We ran r2SCAN+SOC on a neutral lanthanum monovacancy (VLa) in La$_{2}$Zn$_{7}$Ga [#115] (30-site supercell) and found that its mean density of states in a window of roughly ±0.4 eV centred on E$_{F}$ is 0.496 states/eV per atom.
We ran r²SCAN on a neutral copper-on-scandium antisite defect (CuSc) in ScCu$_{4}$ZnAl$_{2}$ [#123] (32-site supercell) and found that its mean density of states in a window of roughly ±0.4 eV centred on E$_{F}$ is 0.332 states/eV per atom.
We ran SOGGA on a neutral Al-on-Sc antisite in Sc3Co2Al4 [P-6] (27-atom cell) and found that its mean density of states in a window of roughly ±0.4 eV centred on E$_{F}$ is 0.583 states/eV per atom, its spin polarization near the Fermi level is -7.33 %, its total magnetic moment per cell is 1.352 Bohr magnetons and its largest local spin magnetic moment μ$_{spin}$ is 0.480 Bohr magnetons.
When Lu$_{2}$FeS$_{4}$ [#227] is calculated with GGA-PBEsol, the mean density of states in a window of roughly ±0.4 eV centred on E$_{F}$ is 0.483 states/eV per atom, the spin polarization near the Fermi level is -97.96 % and the largest local spin magnetic moment μ$_{spin}$ is 3.227 Bohr magnetons.
We ran GGA-PBEsol on Pt substituting for Co (site 5 of 7) in Co7NiCu4 [P3m1] (3.57% Pt) and found that its mean density of states in a window of roughly ±0.4 eV centred on E$_{F}$ is 0.849 states/eV per atom, its spin polarization near the Fermi level is -42.56 %, its total magnetic moment per cell is 44.03 Bohr magnetons and its largest local spin magnetic moment μ$_{spin}$ is 1.706 Bohr magnetons.
When a silver-on-ruthenium substitution (AgRu) (next to 6 Cu and 6 Ru) in Ru$_{2}$Ni$_{2}$Cu$_{3}$ [#160] (dopant: Ag, 12.5%) is calculated with r2SCAN+SOC, the mean density of states in a window of roughly ±0.4 eV centred on E$_{F}$ is 0.907 states/eV per atom.
We ran GGA-PBEsol on a neutral Si-on-Fe antisite (site 1 of 4) in Fe15Si [Pm-3m] (32-atom cell) and found that its mean density of states in a window of roughly ±0.4 eV centred on E$_{F}$ is 0.960 states/eV per atom, its spin polarization near the Fermi level is 12.64 %, its total magnetic moment per cell is 56.42 Bohr magnetons and its largest local spin magnetic moment μ$_{spin}$ is 2.313 Bohr magnetons.
We ran HSEsol+SOC on Ba$_{5}$Zn$_{3}$Cd$_{3}$ [#187] and found that its mean density of states in a window of roughly ±0.4 eV centred on E$_{F}$ is 0.767 states/eV per atom.